Simulation summary

When Mo(CH2CHCHCH2)3* → Mo(CH2CHCHCH2)2(CH2CHCHCH)* + H* on Mo(110) precovered with 1.7 CH2CHCHCH2/nm² (supercell area of 1.75 nm²) is calculated with optB88-vdW//rev-vdW-DF2 (remark: the same calculation in rev-vdW-DF2 missed its lab check on clean surfaces' barriers), the forward activation barrier from the adsorbed reactant is 0.20 eV. We ran PBE0-D3(BJ)/SMD//B3LYP-D4 on the aqueous cleavage of the Si-H bond of SiF3-H by water (helped by NH3) (3 further explicit waters, etchant at 1 mol/L, associative path) (remark: this method missed its lab check; no saddle was found, so a constrained structure stands in for it; in ωB97M-V/SMD it lies below a neighboring minimum, so is no barrier from that side) and found that its ΔG‡(TS1) relative to separated reactants (Si–O formation + 2 H transfers, 25 °C) is 32.0 kJ/mol. We ran TASK on P on Si's site near the interface of Si3N4 on Si(001) (9.3 Å into the Si from interface 1) (remark: one site in one model; shallow levels aren't counted) and found that its stable charge state throughout the Si band gap is 1 e. We ran r2SCAN with half a core hole on an O atom (neighbours Ga at 1.90 Å (which has 4 O), In at 2.28 Å (5 O), In at 2.34 Å (6 O), In at 2.35 Å (5 O); 2.48 Å from the defect) at an O vacancy (charge 0; the missing O was bonded to 4 In; nearest metals In at 1.7 Å, In at 2.1 Å, In at 2.1 Å, In at 2.3 Å and Ga at 3.3 Å) in amorphous In-Ga-Zn-O (In:Ga:Zn = 3:2:1) (broadening of 1 eV, energy axis shifted so the ZnO peak matches experiment) (remark: such values missed their lab check; a learned potential made the glass) and found that its photon energy at which the O K-edge absorption cross section first reaches 0.25 Mb is 530.95 eV, its E_centroid (O K-edge XAS, 528–548 eV) is 538.16 eV, its O K-edge XAS peak position (1st of 2 peaks) is 534.0 eV and its photon energy of O K-edge absorption peak 2 of 2 is 537.3 eV. We ran HSE06 ΔSCF on r2SCAN geometries on the H interstitial neighboring an As antisite on the B site in cubic boron arsenide (charge -1, atom: B with 4 As at 2.05 to 2.07 Å, 5.4 Å from the defect) (remark: such values missed their lab check, which had only other elements; one k-point can split like atoms by about 0.3 eV) and found that its B 1s BE shift vs. pristine crystal is -0.40 eV. When the surface dissociation step SiH2N(CH3)2* + * → SiHN(CH3)2* + H* on Co/Si-terminated CoSi2(110) is calculated with harmonic transition-state theory on rev-vdW-DF2 (remark: this method missed its lab check on barriers), the log10(k_rev/s⁻¹) at 300 °C, per site at unit coverages is 11.8. When the gas-phase reaction Sn(CH3)3(OH) + H2O → Sn(CH3)2(OH)2 + CH4 is calculated with PW6B95-D3(BJ)//ωB97X-D3(BJ) (remark: the same calculation in ωB97M-V missed its lab check on activation energies), the ΔH‡ (298 K, singlet path, vs. separated reactants) is 124.0 kJ/mol. We ran r2SCAN on HSE06 geometries on a Ga monovacancy neighboring substitutional Sc on the Ga site in wurtzite gallium nitride (charge -1, spin 1, about Cs symmetry, nucleus: Ga with 4 N at 1.88 to 1.97 Å, 3.85 Å from the atom with the most spin) (remark: the isotropic part lacks core polarization; in a test radical the isotropic part was over 25% off the all-electron value) and found that its A_iso(⁶⁹Ga) is -8.11 MHz and its dipolar hyperfine coupling T(⁶⁹Ga) (A∥ = A_iso + 2T) is 0.20 MHz. When N_O + H near the interface of amorphous Al2O3 on amorphous In3GaZn2O8 (d_int = 0.1 Å (in a-In3GaZn2O8, from interface #1)) is calculated with HSE06 hybrid DFT (remark: one site in one model; includes a wider rearrangement of the stack; its depth differs with its charge; not checked against measurements), the binding energy of H relative to a free H atom (positive if bound), charge state +2 before and after binding is 3.47 eV. When amorphous Ti48Al12C40 (melt-quenched) is calculated with r2SCAN on PBEsol geometries (remark: some light atoms bonded to each other; a learned potential made the glass), the electronic DOS N(ε_F) per atom is 0.47 states/(eV atom). We ran r2SCAN meta-GGA on an O vacancy with 2 H atoms added near the interface between Al2O3 and Al0.25Ga0.75N(0001) (Al0.25Ga0.75N(0001)/a-Al2O3, Ga face, interface 1, distance 0.8 Å into a-Al2O3) (remark: one site in one model; a nearby site is lower; a lower state of another sort isn't counted; a lower structure may be missing; not checked against measurements) and found that its energy required to remove 2 H as free atoms, with the charge staying at +2 is 4.87 eV and its E_b(2 H), free-atom reference, positive if bound, E_F = E_VBM + E_g/2 of Al0.25Ga0.75N is 4.87 eV. We ran r2SCAN-D4//rev-vdW-DF2 on crystalline OsOF5 (Pna2_1 molecular solid, Z = 4) (remark: the same calculation in rev-vdW-DF2 missed its lab check on differences between like compounds) and found that its static energy of sublimation ΔE_sub, phonons and molecular vibrations excluded is 53.0 kJ/mol, its molar sublimation enthalpy Δ_subH_m(298 K) is 48.0 kJ/mol and its D4 term of the sublimation energy excluding zero-point and thermal effects is 23.5 kJ/mol. We ran r2SCAN with HSE06 band edges on the F interstitial in ferroelectric lithium niobate (remark: a lower state may be missing; the guest may have taken a host atom's site; the host's gap is unsure; the carriers probably lie mostly on the host's atoms) and found that its (3+/2+) charge transition level above the VBM is 1.29 eV, its (3+/2+) charge transition level below the CBM is 3.74 eV, its (2+/+) charge transition level above the VBM is 1.54 eV, its (2+/+) charge transition level below the CBM is 3.49 eV, its (+/-) charge transition level above the VBM is 2.46 eV and its (+/-) charge transition level below the CBM is 2.57 eV. We ran GGA-PBEsol on Ruddlesden-Popper-type Sr4Ti3O10 in which Sr is partly replaced by La and Na (2 and 2, respectively, per 2 formula units) (lowest arrangement found, stress-free, space group Pc, the ideal Ruddlesden-Popper cell's axes a ≤ b) (remark: not checked against measurements; the Ruddlesden-Popper cell can't hold tilts that may lower it; the cell is polar, so this may be a frozen ferroelectric's response; its symmetry isn't settled; includes local shifts around the defects) and found that its ionic contribution to the polarization based on formal charges is 4.6 μC cm⁻². We ran HSE06-D3(BJ)//r2SCAN+rVV10 on the reaction O-H* + O-Ta(OH)4* → (O)2Ta(OH)3* + H2O (condensation; following O-H* + TaCl5 → O-TaCl4* + HCl and then O-TaCl4* + H2O → O-TaCl3(OH)* + HCl and then O-TaCl3(OH)* + H2O → O-TaCl2(OH)2* + HCl and then O-TaCl2(OH)2* + H2O → O-TaCl(OH)3* + HCl and then O-TaCl(OH)3* + H2O → O-Ta(OH)4* + HCl; the grafted Ta is bonded to one O and two OH of the surface) on hydroxylated α-phase Al2O3(0001) at 15.3 bridging OH per nm² (cell area 1.37 nm²) (remark: not checked against measurements) and found that its reaction energy to the separated products is 0.68 eV, its E_rxn to the separated products, at the best site found is 0.36 eV, its ΔE_rxn to the adsorbed products, prior to product desorption is 0.42 eV and its gaseous product desorption energy is 0.25 eV. When the reaction RhCp(CO)2* → RhCp(CO)* + CO* on Rh(211) precovered with 11.2 H per nm² (supercell area of 1.78 nm²) is calculated with RPBE//rev-vdW-DF2, the E_TS − E(gas-phase reactant) is -1.02 eV and the transition-state energy relative to that on the clean surface, both referenced to the gas phase is 1.43 eV. We ran RPBE on r2SCAN geometries on vacancy-mediated migration of Sb in niobium carbide (Fm-3m) (substituting for Nb, as a complex with a vacant Nb site) (remark: the same calculation in r2SCAN missed its lab check; the ideal crystal is unstable in this method) and found that its diffusion activation energy at constant vacancy concentration is 4.54 eV. We ran GGA-PBEsol on F diffusion along the coincidence interface of Rh(111) with bcc Ta(110) (matched at 6:5 surface cells, rotated by 19.5°, Ta strained by -0.4% and -2.4%) (remark: the same calculation in r2SCAN missed its lab check; an idealized interface; metastable, as the host can rebuild around the defect) and found that its energy of the F_Rh–v_Rh pair above the most favourable F configuration there is 0.73 eV. When an N vacancy with added H near the interface of Si3N4 on the polar faces of GaN (5.1 Å into the amorphous Si3N4 from interface 1, the Ga face, (0001), of GaN against Si3N4) is calculated with r2SCAN meta-GGA (remark: one site in one model; one charge is only metastable; the passivant doesn't stay bonded at the defect; includes a wider rearrangement of the stack; its rebonding leaves an atom further out short of a bond; its depth differs with its charge; the same calculation in HSE06 missed its lab check), the defect transition level (+1/0) above E_V of GaN is 2.48 eV. We ran r2SCAN meta-GGA on a Zn atom (bonded to 6 O; 3.75 Å from the defect) at interstitial H (charge -1; as H on metal; nearest metals Zn at 1.7 Å, In at 1.8 Å, Zn at 2.8 Å, Ga at 3.1 Å and In at 3.2 Å) in amorphous In-Ga-Zn oxide (In:Ga:Zn = 3:1:1) (remark: not checked against measurements; a learned potential made the glass; usually not the lowest form at this charge; without the cell's charged background, about 0.2 eV higher per unit of positive charge; with the core hole its sign may differ) and found that its Zn 1s binding energy shift in the initial-state approximation, relative to the Zn mean in the pristine film is -0.04 eV and its Zn 1s binding energy shift in the initial-state approximation, relative to the same atom without the defect is 0.07 eV. When the reaction Ir(cyclo[C(CH2)CHCHCHCH])* → Ir* + cyclo[C(CH2)CHCHCHCH]* on Ir(211) precovered with 3.7 O per nm² (supercell area of 1.09 nm²) is calculated with r2SCAN+rVV10//rev-vdW-DF2 (remark: the same calculation in rev-vdW-DF2 missed its lab check on clean surfaces' barriers; the barrier may be far too high, as the path may not begin at the reactant's lowest pose; the layer rearranges into a higher form than its reference, and a lower one may exist; the clean surface was searched harder than the layer; DFT didn't follow the whole path; it binds differently on the clean surface), the transition-state energy relative to that on the clean surface, both referenced to the gas phase is 1.73 eV. We ran r2SCAN meta-GGA on substitutional P on the Se site neighboring substitutional N on the Se site in 2H-tungsten diselenide (P63/mmc) (2H, exp. lattice, Q = 0, C1 point symmetry) and found that its average N–W bond length over 3 bonds to the defect N is 1.996 Å, its average P–W bond length over 3 bonds to the defect P is 2.411 Å and its net spin magnetic moment is 0 Bohr magnetons. When gaseous CoH(CO)3 (name: tricarbonylhydridocobalt) is calculated with G0W0@ωB97X-D3(BJ)//ωB97X-D3(BJ) (remark: not checked against measurements), the ionisation energy of occupied level 1, counted from the highest, degenerate levels grouped is 7.6 eV, the ionisation energy of occupied level 2, counted from the highest, degenerate levels grouped is 8.2 eV, the ionisation energy of occupied level 3, counted from the highest, degenerate levels grouped is 8.4 eV, the ionisation energy of occupied level 4, counted from the highest, degenerate levels grouped is 9.5 eV, the ionisation energy of occupied level 5, counted from the highest, degenerate levels grouped is 10.9 eV and the ionisation energy of occupied level 6, counted from the highest, degenerate levels grouped is 14.9 eV. We ran HSE06 at r2SCAN's lattice on substitutional Te on the As site neighboring substitutional Be on the Ga site in zinc-blende gallium arsenide (F-43m) (0 charge state, C_3v configuration) and found that its average Be–As bond length (3 bonds of the defect Be, 64-site supercell, single k-point) is 2.258 Å.